Task: estimate the PBEsol result for GdCo2Ge2 [No. 139] ([001]–[100] shear strain: +1.5%).
Answer: total magnetic moment per atom 0.00 μ_B/atom